* FrPbBi in Imm2: hybrid DFT (HSE06) calculated energy band gap 0.74 eV